Simulation summary

PW91 gives YFeAsS [P4/nmm] (AFM, alternating (001) planes) an average DOS within approximately ±0.4 eV of the Fermi level of 0.594 states/eV per atom and a highest spin moment of any atom of 1.852 Bohr magnetons. DFT-LDA predicts that Sc3B5N8 [P3m1] has an average DOS within approximately ±0.4 eV of the Fermi level of 0.290 states/eV per atom. r2SCAN+rVV10 predicts that NbV2TiO8 [Cmm2] (shear strain of +3% between the [001] and [100] directions) has an average DOS within approximately ±0.4 eV of the Fermi level of 0.280 states/eV per atom, a spin polarization around the Fermi energy of 99.71 % and a highest spin moment of any atom of 1.506 Bohr magnetons. r2SCAN meta-GGA gives Ru3Ni5Ge2Si2 [P3m1] (+1.6% biaxial strain in the (0001) plane, other dimensions held) an average DOS within approximately ±0.4 eV of the Fermi level of 0.607 states/eV per atom.